Calculated properties

SevenNet-0+D3(BJ) (machine-learned potential) predicts that HfSnPtSe6 (P3m1, No. 156) (under uniaxial strain of -1% in the [1-100] direction) has a total energy per atom referenced to zero strain of 0.482 meV per atom and a uniaxial stress (+ tensile, − compressive) of -0.650 GPa.
PBEsol predicts that ZrMoC2 (P4/mmm) (+0.75% biaxial strain in the (001) plane) (remark: doubtful) has a total energy per atom referenced to zero strain of 2.449 meV per atom.
PBEsol predicts that MgNiH2 (P4/mmm, No. 123) (+1% equibiaxial strain in (001)) (remark: doubtful) has a total energy per atom referenced to zero strain of 1.090 meV per atom and an average in-plane stress (tensile positive) of 2.595 GPa.
SevenNet-l3i5+D3(BJ) (machine-learned potential) gives WSSe (R3m, No. 160) (+1.5% equibiaxial strain in (0001)) a total energy per atom referenced to zero strain of 6.046 meV per atom and an average in-plane stress (tensile positive) of 3.488 GPa.
PET-OMAD-S+D3(BJ) (machine-learned potential) gives Sn3SiGe4 (P3m1, No. 156) (biaxially strained by -3.6% in the (11-20) plane, cell otherwise fixed) a total energy per atom referenced to zero strain of 30.37 meV per atom and an average in-plane stress (tensile positive) of -5.399 GPa.
PBEsol predicts that aluminum arsenide (AlAs) (+6.75% [110]/[001] shear strain) has a total energy per atom referenced to zero strain of 16.75 meV per atom and a stress in shear of 3.465 GPa.
PBE predicts that a two-dimensional (2D) nanosheet of InGaSSe (+4.8% in-plane uniaxial strain perpendicular to the shortest lattice vector, other dimensions fixed) has a total energy per atom referenced to zero strain of 11.34 meV per atom and a uniaxial membrane stress (negative in compression) of 2.462 N/m.
PET-OMAD-S+D3(BJ) (machine-learned potential) gives In2SeS (P-6m2) (-1.5% uniaxial strain along [11-20], other dimensions held) a total energy per atom referenced to zero strain of 1.442 meV per atom and a uniaxial stress (+ tensile, − compressive) of -1.192 GPa.
PBE gives LuSbPNF2 (Pm, No. 6) (+0.8% equibiaxial strain in (010)) a total energy per atom referenced to zero strain of 0.774 meV per atom and an average in-plane stress (tensile positive) of 1.052 GPa.
EAM (force field) gives Fe2Co3Pt (Cmmm, No. 65) (-1.6% equibiaxial strain in (100)) a total energy per atom referenced to zero strain of 7.672 meV per atom and an average in-plane stress (tensile positive) of -6.980 GPa.
PBEsol gives Zr3N2O3 (Cmc21, No. 36) (+2% equibiaxial strain in (100)) a total energy per atom referenced to zero strain of 9.188 meV per atom and an average in-plane stress (tensile positive) of 5.242 GPa.
rigid-ion Morse (force field) predicts that manganese metagermanate (MnGeO3) (R3c, No. 161) (biaxially strained by -3.6% in the (0001) plane, cell otherwise fixed) (remark: doubtful) has a total energy per atom referenced to zero strain of 48.51 meV per atom and an average in-plane stress (tensile positive) of -23.64 GPa.
CHGNet 0.3.0 (machine-learned potential) predicts that scheelite hafnium germanate (+2.25% [100]/[001] shear strain) has a total energy per atom referenced to zero strain of 0.841 meV per atom and a stress in shear of 1.242 GPa.
PBEsol gives Hg4Zn4S3Te5 (P3m1, No. 156) (under uniaxial strain of +2.4% in the [1-100] direction) a total energy per atom referenced to zero strain of 1.846 meV per atom and a uniaxial stress (+ tensile, − compressive) of 0.946 GPa.
PBE gives rhombohedral aluminium carbide (under uniaxial strain of +1% in the [0001] direction) a total energy per atom referenced to zero strain of 1.197 meV per atom and a uniaxial stress (+ tensile, − compressive) of 3.340 GPa.
PBE predicts that CdZnS2 (P-4m2) (-4.5% uniaxial strain along [100], other dimensions held) has a total energy per atom referenced to zero strain of 16.02 meV per atom and a uniaxial stress (+ tensile, − compressive) of -4.774 GPa.